DFT results

The (0001) facet of hexagonal SnPb₃ [P6₃/mmc] (5.6 Å film) was studied in GGA-PBE, where its E_vac − EF equals 3.9 eV.
A nanosheet of monoclinic SnTiSe₄ [C2/m] (2 layers) was studied in PBE+D3(BJ), where its E_vac − EF equals 5.7 eV.
A (001) film of AuGa (about 9 Å thick, with La for the outermost Ga) was studied in LDA, where its E_vac − EF equals 3.9 eV.
Within r²SCAN, the (110) surface of Fe3Al [Fm-3m] (8.1 Å film) is found to have an E_vac − EF of 4.7 eV.
The (112̄0) facet of trigonal ordered Sn₀.₂₅Si₀.₇₅C [P3m1] (4.8 Å film) was studied in GGA-PBE, where its E_vac − EF equals 4.9 eV.
The (010) surface of TaNb3AsP3 [Cm] (6.7 Å film) was studied in GGA-PBEsol, where its E_vac − EF equals 4.7 eV.
The (0 1 0) facet of orthorhombic NbTaTiC₃ [Imm2] (4.4 Å film) was studied in r²SCAN, where its E_vac − EF equals 3.4 eV.
Within LDA, the (0 1 0) facet of monoclinic AgSe [C2/c] (6.2 Å film) is found to have an E_vac − EF of 5.2 eV.